Computed values

According to ωB97M-V//PBE0-D3(BJ), the gas-phase reaction Hf(NMe2)3(OEt) → Hf(NMe2)3 + OEt (remark: not checked against measurements) has an enthalpy of bond dissociation at 298 K of 505.3 kJ mol⁻¹, a G(products) − G(reactants) at 298 K and 1 bar of 455 kJ mol⁻¹, a G(products) − G(reactants) at 500 K and 1 bar of 417 kJ mol⁻¹ and a G(products) − G(reactants) at 700 K and 1 bar of 379 kJ mol⁻¹.

At the r2SCAN-D4//PBE0-D3(BJ) level, the gas-phase reaction HfCp2(OtBu)2 → HfCp2(OtBu) + OtBu (remark: not checked against measurements) shows an enthalpy of bond dissociation at 298 K of 399.7 kJ mol⁻¹.

According to ωB97M-V//PBE0-D3(BJ), the gas-phase reaction ZnCl(hfac) → ZnCl + hfac (hfac: hexafluoroacetylacetonato) (remark: not checked against measurements) has an enthalpy of bond dissociation at 298 K of 412.3 kJ mol⁻¹, a G(products) − G(reactants) at 298 K and 1 bar of 355 kJ mol⁻¹, a G(products) − G(reactants) at 500 K and 1 bar of 315 kJ mol⁻¹ and a G(products) − G(reactants) at 700 K and 1 bar of 275 kJ mol⁻¹.

According to CCSD(T)//PBE0-D3(BJ), the gas-phase reaction InCl2(NSi2H6) → InCl2 + NSi2H6 (NSi2H6: disilylamido) (remark: not checked against measurements) has an enthalpy of bond dissociation at 298 K of 323.8 kJ mol⁻¹.

At the ωB97M-V//PBE0-D3(BJ) level, the gas-phase reaction SeEtCl → SeCl + Et shows an enthalpy of bond dissociation at 298 K of 253.6 kJ mol⁻¹, a G(products) − G(reactants) at 298 K and 1 bar of 204 kJ mol⁻¹, a G(products) − G(reactants) at 500 K and 1 bar of 170 kJ mol⁻¹ and a G(products) − G(reactants) at 700 K and 1 bar of 137 kJ mol⁻¹.

According to ωB97M-V//PBE0-D3(BJ), the gas-phase reaction Cr(vtms)(CO)5 → Cr(vtms)(CO)4 + CO (vtms: vinyltrimethylsilane) (remark: this method missed its lab check) has an enthalpy of bond dissociation at 298 K of 113.8 kJ mol⁻¹, a G(products) − G(reactants) at 298 K and 1 bar of 69 kJ mol⁻¹, a G(products) − G(reactants) at 500 K and 1 bar of 38 kJ mol⁻¹ and a G(products) − G(reactants) at 700 K and 1 bar of 7 kJ mol⁻¹.

At the ωB97M-V//PBE0-D3(BJ) in PySCF level, the gas-phase reaction CuCp(NCMe) → CuCp + MeCN (NCMe: acetonitrile) (remark: this method missed its lab check; unsure, as CCSD(T) disagrees) shows an enthalpy of bond dissociation at 298 K of 123.6 kJ mol⁻¹.

At the ωB97M-V//PBE0-D3(BJ) level, the gas-phase reaction BiH2(OSiMe3) → BiH2 + OSiMe3 (remark: not checked against measurements) shows an enthalpy of bond dissociation at 298 K of 291.9 kJ mol⁻¹, a G(products) − G(reactants) at 298 K and 1 bar of 244 kJ mol⁻¹, a G(products) − G(reactants) at 500 K and 1 bar of 209 kJ mol⁻¹ and a G(products) − G(reactants) at 700 K and 1 bar of 175 kJ mol⁻¹.